Computed values

At the r2SCAN level, Cs5Ge2TeS6 in P2_1/c, monoclinic shows a magnetic moment of 0.00 μB per atom.

At the r2SCAN level, intermetallic Na4Mg4Pb3 in C2/m, monoclinic shows a magnetic moment of 0.00 μB per atom.

According to r²SCANh, GaTiTaO6 in P42nm has a magnetic moment of 0.00 μB per atom.

According to r²SCAN+U, chromium niobium vanadium oxide (CrNbVO6) in P-42_1m, tetragonal has a magnetic moment of 0.44 μB per atom.

According to r2SCAN, iron ruthenium phosphide (FeRuP) in Pnma, orthorhombic has a magnetic moment of 1.00 μB per atom.

At the r2SCAN level, Cd4ZnS5 in R3m shows a magnetic moment of 0.00 μB per atom.

According to r2SCAN, palladium titanium fluoride (PdTiF6) in Fm-3m, cubic has a magnetic moment of 0.00 μB per atom.

At the r2SCAN level, copper gallium germanide (Cu2GaGe) in P-3m1, trigonal shows a magnetic moment of 0.00 μB per atom.